DFT results

In₂Ir₂Sr (P2₁/m) was studied in r²SCAN, where its number of 5d electrons per iridium atom in filled states equals 8.2, its mean energy of the filled iridium 5d states measured from the Fermi level equals -2.27 eV, its number of 5s electrons per indium atom in filled states equals 1.3, its mean energy of the filled indium 5s states measured from the Fermi level equals -5.87 eV, its number of 5p electrons per indium atom in filled states equals 2.1 and its mean energy of the filled indium 5p states measured from the Fermi level equals -3.03 eV.
Within r2SCAN+rVV10, UAcPb₂S₆ (R3) is found to have a number of 6s electrons per lead atom in filled states of 1.9, an occupied Pb 6s band centre relative to the VBM of -6.48 eV, a number of 6p electrons per lead atom in filled states of 1.4, a number of 6d electrons per actinium atom in filled states of 1.7, a number of 5f electrons per actinium atom in filled states of 0.5 and an occupied Ac 5f band centre relative to the VBM of -3.02 eV.